{"formula": "OH-terminated amorphous SiO2 (4.1 OH nm⁻²)", "case": "band of the bend of OH bonded to Si (the highest in wavenumber of 4 such; one mode per cell) at the reacting site before the step O-H* + SiMe3(NMe2) → O-SiMe2(NMe2)* + CH4, simulation cell of 1.5 nm²", "xc": "r²SCAN+rVV10", "remark": "not checked against measurements; one small patch, and a learned potential made the glass", "IR intensity per cell with the field normal to the surface [km/mol]": 29}